Calculated properties

Crystal; Symmetry; System; Method; Calculated band gap [eV]
ScInGaAlO6; R3; -1.5% (0001) biaxial strain; rev-vdW-DF2; 3.2
PdPt2; Immm; -; DFT-PBE; 0.0